transition-state theory on r²SCAN+rVV10 (no better than guessing on published processes) predicts that the initial uptake of bis(ethylcyclopentadienyl)ruthenium with no inhibitor on bare Rh(111) versus methylated amorphous SiO2 (a model of SiOCH), with 2.8 Si-CH3 and 1.4 OH per nm² (precursor at 10 Pa) (remark: this method missed its lab check on sticking probabilities; first steps on ideal surfaces, not a film's selectivity; one patch of a glass that a learned potential made; the limits are for a further step that takes 1 s or no time; the slab may have a lower form; this approach missed its lab check on selectivity; uptake on Rh(111) may be too high; uptake on SiOCH may be too high) has a log10 uptake-rate ratio, Rh(111) over SiOCH, at 150 °C (lower bound) of 18.8 and an upper bound for the uptake rate on Rh(111) relative to that on SiOCH, as log10, at 150 °C of 22.8.